Simulation summary

SiH2 adsorbate on the (101) surface of α-cristobalite SiO2 with a single silanol coverage of 4.9 per nm², molecular adsorbate, areal density 0.61 nm⁻²; rev-vdW-DF2//r2SCAN+rVV10 (remark: the same calculation in r2SCAN+rVV10 missed its lab check; at best metastable, as a reacted form is lower in r2SCAN+rVV10); adsorption energy (negative if bound) -1.12 eV